Computed values

SevenNet-0 (machine-learned potential) run on cubic NaReF6 (Fm-3m) finished: minimum optical phonon frequency ω_min at the Γ point (imaginary modes negative) = 27.94 cm⁻¹
DFT-r2SCAN run on rhombohedral Ti5V8 (R-3m), neutral O interstitial (O_{i}), 52-atom cell finished: DOS within ~0.4 eV of E_F = 1.379 states/eV per atom
DFT-r2SCAN run on monoclinic HfTaVSi6 (P2), substitutional As on the Si site (As_{Si}) (next to 1 Hf, 5 Si, 1 Ta and 3 V), 1 in 24 finished: substitution energy = 0.25 eV
DFT-PBEsol run on monoclinic Ta3W5C3N5 (Pm), neutral vacancy on the N sublattice (V_{N}) (site 2 of 5), 32-atom cell, from the pure elements finished: formation energy E_f = 1.34 eV
DFT-PBEsol run on hexagonal Hf6InPb (P-6m2) (remark: doubtful: the cell and its end members may not have kept one structure) finished: excess enthalpy over a mechanical mixture of P63/mmc Hf3In and P63/mmc Hf3Pb = -4.310 meV/atom
HISS run on CaCu2Zn2 (I4/mmm), Ga substituting for Zn, 1 in 10 finished: DOS within ~0.4 eV of E_F = 0.351 states/eV per atom
DFT-HSE06 run on tetragonal Mo2RhNi (P4/mmm) finished: DOS within ~0.4 eV of E_F = 0.649 states/eV per atom
DFT-PBEsol run on SnPt3S8, two-dimensional crystal finished: valence band maximum below the vacuum level = 6.13 eV
DFT-HSE06 run on trigonal Sr3Fe2SnO9 (P-3), neutral vacancy on the O sublattice (V_{O}) (next to 2 Fe), 45-atom cell, from the pure elements (remark: doubtful: it includes the strain energy of another functional's geometry) finished: formation energy E_f = -0.84 eV
WC run on monoclinic Ir10CoAu (C2/m) (remark: doubtful: it includes the strain energy of another functional's geometry) finished: excess enthalpy over a mechanical mixture of Cmmm Ir5Au and Cmmm Ir5Co = 23.72 meV/atom
rVV10 run on monoclinic MnTe2S6 (C2/m) finished: maximum atom-resolved spin moment = 2.755 Bohr magnetons
HISS run on La4ZnAl2 (R-3m), (10-11) surface, 13.4 Å film finished: workfunction = 3.03 eV
DFT-r2SCAN run on Ta2Co (I4/mcm), In substituting for Ta, 1 in 16 finished: unit cell dimension a = 6.091 Å, unit-cell parameter c = 4.982 Å, average nearest-neighbor distance at the 15-coordinate dopant site = 3.006 Å, atomic volume change ΔΩ/Ω_0 = 0.721 %
r2SCAN+SOC run on HfAu6In (C2/m), neutral Au vacancy (next to 8 Au, 1 Hf and 3 In), 32-atom cell finished: DOS within ~0.4 eV of E_F = 0.268 states/eV per atom
PET-OMAD-S (machine-learned potential) run on orthorhombic TiV5W6 (Immm), (001) slab, 6.5 Å film finished: surface energy = 3.14 J m⁻²
AM05 run on trigonal La3In2Ge (P-3m1), (10-10) slab, 9.3 Å film finished: DOS within ~0.2 eV of E_F = 1.016 states/eV per atom